ScAlO3 (R-3) was studied in DFT (r2SCAN), where its m_e* equals 2.66 m0.
Within DFT (LDA), CaHgBr2 (R-3m) is found to have a m_e* of 0.32 m0.
Na2LiInBr4Cl2 (P1) was studied in DFT-PBEsol, where its m_e* equals 0.64 m0.
Within mBJ, Sr2PtSe (R-3m) is found to have a m_e* of 0.30 m0.
Within r2SCAN+D4, ordered K0.5Rb0.5CaAs0.5Sb0.5 (P4mm) is found to have a m_e* of 0.27 m0.
Within DFT-PBEsol, La3Au3Bi2SbH3 (R3) (remark: doubtful: the gap is so narrow that the bands may be inverted) is found to have a m_e* of 0.86 m0.
Within DFT-PBEsol, RbKZn2As2 (P-3m1) is found to have a m_e* of 0.04 m0.
Cs5RbCl2Br4 (C2/m) was studied in DFT (LDA), where its m_e* equals 0.38 m0.